Computed values

Formula & Space group & Theory & Result \\
\hline
tetragonal HgZnSe$_{2}$ & P$\bar{4}$m2 & r2SCAN+rVV10 & 298 K rms displacement ⟨u_c²⟩^(1/2) of mercury atoms 0.164 Å; rms displacement of Hg perpendicular to c at 298 K 0.184 Å; 298 K rms displacement ⟨u_c²⟩^(1/2) of zinc atoms 0.131 Å; rms displacement of Zn perpendicular to c at 298 K 0.134 Å; 298 K rms displacement ⟨u_c²⟩^(1/2) of selenium atoms 0.119 Å; rms displacement of Se perpendicular to c at 298 K 0.126 Å \\
rhombohedral BiCa$_2$HfO$_6$ & R3, No. 146 & r²SCAN & 298 K rms displacement ⟨u_c²⟩^(1/2) of oxygen atoms 0.093 Å; rms displacement of O perpendicular to c at 298 K 0.085 Å \\